| formula | system | method | remark | core-level Y 3d5/2 binding energy (from the vacuum level of the adsorbate-free surface, calibrated to one measured line) [eV] |
|---|---|---|---|---|
| hydroxylated bixbyite Y2O3(111), with 3.1 bridging OH per nm² | surface Y atom (bonded to 5 O, and to O of the adsorbate; 1.5 Å below the adsorbate-free surface's top heavy atom; one of 3 alike) beside the adsorbed product of the step OH* + MeSO3H → O3SMe* + H2O, coverage 0.52 per nm² | r²SCAN ΔSCF on r²SCAN+rVV10 geometries | its lab check passed, but had no case like this; its calibration, in a metal, may not carry over; the product may have lower forms; less sure for a transition metal in a compound | 160.14 |